Q: What does r2SCAN meta-GGA give for NbV₅Hg₂ intermetallic (space group P-4m2)?
A: The shear modulus is 64 GPa and the Young's modulus is 165 GPa.

Q: What does r2SCAN meta-GGA give for Sc₂IrPt₄AlB₂ (space group P4/mbm)?
A: The shear modulus is 89 GPa and the Young's modulus is 235 GPa.